First-principles data

Within a fit to the RPA's screening (on r²SCAN's bands), Bi₃SbS₆ in P2₁/m, #11 is found to have an inverse range of the screening of 1.21 Å⁻¹.

MnCu₄Sn in F4̄3m, #216 was studied in r²SCAN, for its lowest face, where its surface energy equals 1.39 J/m² and its work function equals 4.01 eV.

Within DFT (r2SCAN), the (20-1) surface of Ta11MoSi24 in C2 is found to have a surface energy of 2.25 J/m².

A (001)-oriented surface of La₂MoN₃ in Immm, #71 (slab: large) was studied in DFT (r2SCAN), where its adsorption energy of O by r2SCAN equals -1.01 eV.

Within the study of doping limits (r²SCAN+rVV10, against HSE06's band edges), CuAu-ordered GaAlAs₂ in P4̄m2, #115 is found to have a p-type doping limit above the valence-band top of -0.50 eV and a n-type doping limit below the conduction-band bottom of -0.23 eV.

Within DFT (r2SCAN), PdCd₄ in Im3̄m, #229 is found to have a volume of 24.0 Å³ per atom.

Within PET-MAD, on structures that it relaxed and DFT didn't, a (110)-oriented surface of FeAl in P4/mmm, #123 (remark: on (110), C next to Al and Fe, H to Fe) is found to have an energy of CH4's fragments side by side by a learned potential, which relaxed the structures of -0.13 eV.

C₆H₈N₄S in P2₁/c, #14 was studied in G0W0 with the Bethe-Salpeter equation (from r²SCAN), where its calculated optical gap by G0W0 and the Bethe-Salpeter equation equals 3.70 eV, its energy of the lowest direct exciton by G0W0 and the Bethe-Salpeter equation equals 3.71 eV and its calculated binding energy of the exciton that the optical gap counts equals 1.38 eV.

HgCd3O4 in Pmn21 was studied in DFT (r2SCAN) (remark: the crystal is unstable), where its energy to give off O2 equals 0.00 eV per molecule.

Sc₃Se₂S₂ in C2/m, #12 was studied in DFT (r2SCAN), where its formation energy equals -2.09 eV per atom.

Co₁₂Al₃₆Br in Cm, #8 (no spin) was studied in DFT (r2SCAN), where its volume equals 14.2 Å³ per atom.

Within r²SCAN+rVV10, SrSnP in P4/nmm is found to have a magnetic moment of 0.00 μB per atom.

Within DFT (r2SCAN), a (110)-oriented surface of Li₂AgSn in F4̄3m, #216 (slab: large) is found to have an adsorption energy of Cl by r2SCAN of -2.18 eV.

Within RPBE, the (21-31) surface of MgAg6Zn6 in R-3 is found to have an adsorption energy of whole O2 in RPBE of -1.04 eV.

A neutral O vacancy in Y2Be2FeSi2O10 in P21/c was studied in DFT (r2SCAN), where its change of the net moment by a vacancy equals 0.00 μB.

Ta₄AlC₃ in P6₃/mmc, #194 was studied in DFT-PBEsol, where its shear modulus equals 159 GPa and its Young's modulus equals 394 GPa. As measured, it has a shear modulus of 132 GPa (β, 413 MAX phase) and a Young's modulus of 324 GPa (β, 413 MAX phase).